## rhombohedral Ga2O3(0001) grown on graphene
r2SCAN+rVV10 results
remark: an idealized interface; this method failed its lab check
ion-relaxed inverse interfacial capacitance Ci⁻¹: 1.3 m²/F
added EOT (electronic + ionic response): 0.5 angstrom